compound; symmetry; system; method; result; observed
AsTe2; P-3m1; -; HSE06; calculated band gap 0.00 eV; -
SnNiNa2Te4; I-4; -; PBEsol; formation energy -0.36 eV per atom; -
Pb4Ge3Sn; R3m; -; PBEsol; "density of states within about 0.2 eV of the Fermi level 0.184 states/eV per atom; shear modulus (Hill average) 15.63 GPa; Young's modulus (Hill average) 41.49 GPa; elastic constant C11 61.93 GPa; elastic constant C12 24.98 GPa; elastic constant C13 30.33 GPa"; -
VZrTi2Ge2; P-4m2; -1% biaxial strain in the (001) plane; r2SCAN; calculated band gap 0.00 eV; -
Sn2CdSrO6; R3; -; LDA; calculated smallest direct gap 1.314 eV; -
Al4Ga4P3As5; Cm; -; r2SCAN; formation energy -0.58 eV per atom; -
NaMoTl2F6; Fm-3m; -; BLYP; net magnetic moment 0.30 μB per atom; -
Sn2Ir2Mg; P-3m1; +1.5% biaxial strain in the (11-20) plane; HSE06; lowest optical phonon at the zone centre (negative if imaginary) 77.57 cm⁻¹; -
CdI2-type GeI2; P-3m1; -; r²SCAN+rVV10; "lattice constant a 4.224 Å; lattice constant c 6.889 Å; density 5.092 g/cm³; mean distance to the nearest neighbour 3.000 Å; mean distance from I to its 3 nearest neighbours 3.000 Å"; a = 4.245 Å (CdI2 type)
PbZnCo2; Immm; -; r2SCAN; "density of states within about 0.4 eV of the Fermi level 0.787 states/eV per atom; spin polarisation near the Fermi level -39.20 %; highest zone-centre vibration of the computed cell 201.7 cm⁻¹; largest spin moment on one atom 0.912 μB"; -
Li4MgP2; P42/mnm; -; r²SCAN+D3(BJ); volume 14.4 Å³ per atom; -
Zn3S2Te; I-4m2; -1% uniaxial strain along [001]; r2SCAN; calculated band gap 1.71 eV; -
Ga2S2Te; I41md; -; r2SCAN; volume 26.1 Å³ per atom; -
LaMg3; Fm-3m; -; PET-OMAD-S (machine-learned potential); bulk modulus 35 GPa; -
Li2ThPbSe4; P2/m; -; PBEsol; calculated smallest direct gap 1.416 eV; -
Al2Co3W; P4/mmm; -; MS-PBEl; formation energy -0.41 eV per atom; -